formula; space group; theory; volume magnetization μ0M [T]
C10H8N4O6V; P21; r2SCAN+rVV10; 0.039